First-principles data

formula  space group  case  functional  remark  ⁷⁵As nuclear quadrupole coupling constant [MHz]
zinc-blende GaAs  F4̄3m, no. 216  S-Ga pair (S_As–Ga_As), charge 0, spin 1/2, about C1 symmetry, nucleus: As with 4 Ga at 2.45 to 2.51 Å, 3.95 Å from the atom with the most spin  r²SCAN on HSE06 geometries  sensitive to the k-mesh; the sign means little, as η is near 1  -13.0